At the r2SCAN + a Boltzmann size-effect model level, tetragonal Pd₅ZnP in P4/mmm (J ∥ [010] on (101), single crystal, Fuchs-Sondheimer-type diffuse surfaces with p = 0) (remark: not checked against measurements; its bulk resistivity comes from a calculation that missed its lab check) shows a square-wire resistivity at 295 K (5 nm wide) of 42.6 μΩ cm, a square-wire resistivity at 295 K (10 nm wide) of 27.6 μΩ cm and a square-wire resistivity at 295 K (20 nm wide) of 20.0 μΩ cm.